## Al(C₂H₅)F* → AlF* + C₂H₅* step on Al-terminated D0₂₃ ZrAl₃(110)
rev-vdW-DF2 results
remark: this method missed its lab check; the top lies below the separated reactants or products
activation energy from the adsorbed reactant: 0.49 eV

## Ta3/H-Si(111), with one H on every top Si atom, lowest energy found, reactions with the surface allowed
rev-vdW-DF2 results
remark: the same calculation in r2SCAN+rVV10 missed its lab check; it reacts with the surface, and a lower structure may well be missing
average adatom–adatom binding energy per atom of the cluster, isolated-adatom reference (positive = attractive): 1.35 eV

## GaN(10-10):OH,H (OH on each top Ga, H on each top N), recoil ejection of NH from the surface, 0.99 nm² cell, 0 K, one simulation of a 8.318 eV kick along the outward normal to the whole NH unit, which is anchored by 3 N-Ga bonds and whose N sits 2.22 Å below the top atom
r²SCAN molecular dynamics results
E_kin,⊥(NH) at t = 108.05 fs: 0.30 eV
E_kin,⊥(NH) at t = 131.03 fs: 0.49 eV
E_kin,⊥(NH) at t = 149.52 fs: 0.54 eV
E_kin,⊥(NH) at t = 168.84 fs: 0.53 eV
E_kin,⊥(NH) at t = 187.89 fs: 0.52 eV

## reaction IrF2* + H* → IrF* + HF* on Si-terminated IrSi(011) (axes b < a < c) precovered with 10.2 F per nm², cell cross-section 1.57 nm^2
optB88-vdW//rev-vdW-DF2 results
remark: the same calculation in rev-vdW-DF2 missed its lab check on clean surfaces' barriers; the surface itself rearranges; the layer rearranges into a lower form than its reference; an adsorbed state may be short-lived; the layer has a lower arrangement that the search missed; the search may have missed a lower arrangement of the layer; may include a further rebuilding of the surface
barrier height from the separately adsorbed reactants: 0.77 eV

## Ti substituting for Al at the coincidence interface of RuAl(110) with Ti-terminated TiN(111), area per solute 1.64 nm², supercell with 13:21 surface cells, rotation angle 11.3°, in-plane strains in TiN of 1.7% and -1.2%
DFT (PBEsol) results
remark: the same calculation in r2SCAN missed its lab check; an idealized interface, with no sites tried inside the TiN; the conductor would break within itself first
free-surface minus interface segregation energy per solute atom (Rice-Wang, negative = embrittling), with the solute on the RuAl fracture surface: -0.08 eV

## Co(0001) (clean surface), O atom (bonded to 2 O) of intact adsorbed O3, adsorbed at an areal density of 1.19/nm²
r²SCAN+rVV10 results
remark: at best metastable, as a reacted form is lower
d(O–O): 1.39 Å
Δz above the uppermost heavy atom of the adsorbate-free surface: 2.8 Å

## NaCl-type MgO with 4 Al on Mg sites and 2 vacant Mg sites in 16 formula units, minimum-energy configuration among those sampled, fully optimized, C2/m symmetry, a ≤ b ≤ c in pseudocubic notation
r²SCAN+rVV10 results
remark: this method missed its lab check
soft-mode frequency along the a axis: 147 cm⁻¹
frequency of the soft mode polarized along b: 298 cm⁻¹
soft-mode frequency along the c axis: 261 cm⁻¹
soft-mode fraction of the ionic dielectric constant along a: 0.78
Δε_soft/ε_ion along b: 0.11
fractional soft-mode contribution to ε_ion along c: 0.16

## gaseous Mo(C4H6)(CO)4, name: (butadiene)tetracarbonylmolybdenum
binary-encounter-Bethe (BEB) theory on G0W0 levels//ωB97X-D3(BJ) results
remark: not checked against measurements
Maxwellian-averaged ionization rate coefficient at an electron temperature of 2 eV: 1.4e-15 m³/s
Maxwellian-averaged ionization rate coefficient at an electron temperature of 3 eV: 8e-15 m³/s
Maxwellian-averaged ionization rate coefficient at an electron temperature of 5 eV: 4.2e-14 m³/s
Maxwellian-averaged ionization rate coefficient at an electron temperature of 10 eV: 2e-13 m³/s